Calculated properties

Q: What does r2SCAN+rVV10 give for triclinic Co2B2O3Se3 in P1, triclinic?
A: The magnetic moment per atom is 0.01 μ_B/atom.

Task: estimate the r2SCAN result for hexagonal Pt6CrTi in P6_3/mmc, hexagonal.
Answer: magnetic moment per atom 0.43 μ_B/atom

Q: What does r2SCAN give for orthorhombic ZnFe5N2 in Cmmm, orthorhombic (remark: the magnetic order is undecided)?
A: The magnetic moment per atom is 1.44 μ_B/atom.

Task: estimate the r2SCAN result for orthorhombic WCrN2 in Cmcm, orthorhombic.
Answer: magnetic moment per atom 0.00 μ_B/atom

Q: What does r2SCAN+rVV10 give for MnSc2HfSe6 in P-31c?
A: The magnetic moment per atom is 0.00 μ_B/atom.

Q: What does HSE06 give for trigonal MnMgCaN2 in P-3m1, trigonal?
A: The magnetic moment per atom is 0.00 μ_B/atom.

Task: estimate the r2SCAN result for orthorhombic CuTiSi in Pnma, orthorhombic.
Answer: magnetic moment per atom 0.00 μ_B/atom

Q: What does r2SCAN give for monoclinic ZnCu2O2 in P2_1, monoclinic?
A: The magnetic moment per atom is 0.00 μ_B/atom.

Task: estimate the r2SCAN result for Mo3C2 in P-3m1.
Answer: magnetic moment per atom 0.00 μ_B/atom

Task: estimate the r2SCAN result for ZnTi6N4 in Cmcm.
Answer: magnetic moment per atom 0.00 μ_B/atom

Q: What does r2SCANh give for monoclinic Cu2CaO3 in C2/c, monoclinic?
A: The magnetic moment per atom is 0.00 μ_B/atom.

Q: What does r2SCAN+rVV10 give for cubic Sc2CoSe4 in Fd-3m, cubic?
A: The magnetic moment per atom is 0.00 μ_B/atom.